DFT results

| Formula | System | Functional | Remark | Result |
|---|---|---|---|---|
| the gas-phase dissociation SnMe2(NMe2)⁺ → SnMe(NMe2) + CH3⁺ | - | ωB97M-V//ωB97X-D3(BJ) | not checked against measurements | dissociation energy (T = 0 K) 4.96 eV |
| pristine W(110) surface | reaction ZnEt2 → ZnEt* + Et* (dissociative adsorption), slab model with a 1.13 nm² lateral cell | RPBE//r2SCAN+rVV10 | not checked against measurements | adsorption energy before reaction (negative if bound) -0.48 eV; energy change on going from the separated reactants to the product -1.32 eV; energy of reaction from isolated reactants to product, at the best site identified -1.33 eV |
| bare Ru(0001) surface | surface Ru atom (bonded to 9 Ru, and to N of the adsorbate; 0.1 Å above the adsorbate-free surface's top heavy atom) beside intact adsorbed HNMe2, adsorption density 0.99 nm⁻² | r2SCAN ΔSCF on r2SCAN+rVV10 geometries | its lab check passed, but had no case like this | Fermi-referenced Ru 3d5/2 XPS binding energy calibrated to a single measured peak 279.83 eV; Ru 3d5/2 relative binding energy (substrate line set to zero) -0.16 eV; initial-state Ru 3d5/2 chemical shift referenced to the substrate signal -0.14 eV; relaxation contribution to the Ru 3d5/2 chemical shift with respect to the substrate peak -0.02 eV |
| Mo(CH₂CHCHCH₂)₃ on Mo(110) | - | detailed balance with unit sticking on r2SCAN+rVV10//rev-vdW-DF2 | the same calculation in rev-vdW-DF2 missed its lab check on binding energies; some starts fell apart, so it may be short-lived | base-10 logarithm of the desorption rate constant in s⁻¹ at 200 °C -58.9; base-10 logarithm of the desorption rate constant in s⁻¹ at 300 °C -45.4; base-10 logarithm of the desorption rate constant in s⁻¹ at 400 °C -35.9 |
| zinc-blende indium monophosphide | S-on-P substitution, charge +1, atom: P with 4 In at 2.54 to 2.58 Å, 4.2 Å from the defect | r2SCAN | - | ground-state Bader charge of P -0.82 e; defect-induced change in the Bader charge on phosphorus 0.00 e |
| clean CoSi₂(111) surface with Si–Co–Si trilayer termination | Si atom (in SiH3; bonded to 3 H, and to Co and Si of the surface) of reacted Si2H6 (split into SiH3 (on Co) and SiH3 (on Co and Si)), adsorption density 0.91 nm⁻² | RPBE ΔSCF on r2SCAN+rVV10 geometries | not checked against measurements; other products may be lower | Si 2p3/2 core-level shift (CLS) referenced to Si with 3 H and one Si as neighbors in the free Si₂H₆ molecule, with the surface's pre-adsorption work function added -1.58 eV |
| gaseous AlF3(NCMe) | name: (acetonitrile)trifluoroaluminium | B2GP-PLYP-D3(BJ)//ωB97X-D3(BJ) | not checked against measurements | ionization energy without geometry relaxation 13.12 eV; first adiabatic ionization energy 12.23 eV; adiabatic electron affinity EA_ad 0.88 eV; anion vertical electron detachment energy (VEDE) 2.48 eV |
| gaseous SiHMe(OEt)⁺ | singlet, cation of: ethoxohydrido(methyl)silicon | ωB97X-D3(BJ) | - | distance between the central Si atom and a coordinating H atom 1.471 Å; distance between the central Si atom and a coordinating C atom 1.811 Å; Si-O internuclear distance 1.561 Å; θ_C-Si-H 122 deg; θ_C-Si-O 119 deg; θ_H-Si-O 119 deg |
| CH₃Br on Si-terminated Mo₃Si(110) | - | rev-vdW-DF2 | - | ΔZPE of adsorption 0.02 eV; net QTAIM charge on the adsorbate 0.01 e; Δφ on adsorption at 1.35 nm² per adsorbate -0.54 eV; maximum harmonic vibrational wavenumber of the adsorbate 3103 cm⁻¹ |
| amorphous TiO₂ surface with an OH density of 4.1 nm⁻² | reaction [C4H9S]* + MoCl5 → Cl* + [C4H9S]MoCl4 at a full inhibitor layer of butanethiol (bound by BuSH + OH* → C4H9S* + H2O; 2.7 per nm²), 1.46 nm² of surface per supercell | optB88-vdW//r2SCAN+rVV10 | not checked against measurements; from a constrained structure, not a true saddle; one patch of a glass that a learned potential made; the products lie above the transition state | transition-state energy referenced to the reactants at infinite separation -1.56 eV |
| gaseous V(SH)2 | name: bis(sulfanyl)vanadium | r2SCAN-D4//ωB97X-D3(BJ) | not checked against measurements | ionization energy without geometry relaxation 8.39 eV; first adiabatic ionization energy 7.76 eV; vertical electron affinity (VEA) 1.63 eV; adiabatic electron affinity EA_ad 1.67 eV; anion vertical electron detachment energy (VEDE) 1.77 eV |
| gas-phase reaction In(NHtBu)3 → In(NHtBu)2 + NHtBu | - | PBE0-D3(BJ) | - | d(In-N) to the leaving ligand in the reactant 2.037 Å; total Wiberg-Mayer bond order to the leaving ligand 0.89; relaxed force constant of the dissociating bond 234 N/m; Bader charge of the leaving ligand in the reactant -0.53 e; bond snapping energy (electronic, unrelaxed fragments) 284 kJ/mol |
| bimolecular gas-phase exchange TiF₄ + SiH₂I₂ → TiF₃I + SiH₂FI | - | ωB97M-V//ωB97X-D3(BJ) | - | Eckart tunnelling factor κ at 100 °C for the highest TS 1; Eckart tunnelling factor κ at 200 °C for the highest TS 1; Eckart tunnelling factor κ at 300 °C for the highest TS 1; Eckart tunnelling factor κ at 400 °C for the highest TS 1 |
| OH-terminated amorphous SiO₂ (4.1 OH nm⁻²) | Si atom (in C5H13O2Si; bonded to 2 O and C, and to O of the surface) of the adsorbed product of the step O-H* + Si(nPr)(OMe)3 → O-Si(nPr)(OMe)2* + MeOH, adsorption density 0.69 nm⁻² | r2SCAN ΔSCF on r2SCAN+rVV10 geometries | not checked against measurements; one small patch, and a learned potential made the glass; the surface is metastable, as it has a lower form; the product may have lower forms | core-level Si 2p3/2 binding-energy shift (relative to Si bonded to 3 O and C in gaseous Si(nPr)(OMe)3) 0.97 eV; initial-state part of the Si 2p3/2 shift (relative to Si bonded to 3 O and C in gaseous Si(nPr)(OMe)3) 1.56 eV; final-state (screening) part of the Si 2p3/2 shift (relative to Si bonded to 3 O and C in gaseous Si(nPr)(OMe)3) -0.59 eV |
| unsupported (100) nanosheet of 8 cation layers taken from cubic rock-salt MgO (Fm-3m) | 2×2 cell, with 1 × (O replaced by 2 F) on each face per 35 Å² cell | r2SCAN+rVV10 | the same calculation in HSE06 missed its lab check; the k-mesh can miss a band edge | depth of the bulk valence band maximum below the average of the two surface vacuum levels 7.03 eV |
| amorphous mixed oxide of indium, gallium and zinc in the atomic proportions 2:1:3 | O atom (bonded to 2 In, 1 Ga and 1 Zn; 3.79 Å from the defect) at interstitial H (charge -1; as a hydroxyl; nearest metals Zn at 2.4 Å, Ga at 2.5 Å, In at 2.7 Å, In at 2.7 Å and In at 2.7 Å) | LAK on r2SCAN geometries | such values missed their lab check; a learned potential made the glass; metals trap two of the electrons, and in HSE06 such forms are almost never as stable as charge +1; includes a lasting rearrangement of the glass | ¹⁷O quadrupole coupling constant (C_Q) -1.71 MHz |